Al₄Se₃Te₃ (space group P2/m, No. 10) | r2SCAN+D3(BJ) | electronic density of states near the Fermi level (within about 0.2 eV): 0.147 states/eV per atom
TaW₃ (space group Pm3̄n, No. 223), ε_biax = +2% in the (110) plane | r²SCAN | electronic density of states near the Fermi level (within about 0.2 eV): 0.667 states/eV per atom
CoNi7Ge4Si4 (space group Pm), -2% biaxial strain in the (010) plane | r²SCAN | a-axis lattice constant: 5.078 angstrom | lattice constant b: 3.457 angstrom | cell length c: 11.24 angstrom | crystal density: 7.345 g cm⁻³ | average nearest-neighbor distance: 2.280 angstrom | min. Si–1NN distance: 2.232 angstrom
DyV₂Ni₁₀ (space group Immm, No. 71) | GGA-PBE | formation energy: -0.21 eV per atom
MoAg (space group Cmmm), +1% uniaxial strain along [001] | PET-OMAD-S (machine-learned potential) | lowest ω_opt(Γ) (< 0 if imaginary): 49.00 cm-1
GeZr₂O₆ (space group Immm, No. 71) | DFT-LDA | effective mass of electrons: 0.52 m_e
AgBiO₂ (space group R3̄m, No. 166), (0001) in-plane biaxial strain of +1.5%, no out-of-plane cell relaxation | PBE+D3(BJ) | effective mass of electrons: 0.45 m_e
BaHfO2S (space group P4/mmm), at 3 GPa | HSE06@PBE | computed direct gap E_g,dir: 3.755 eV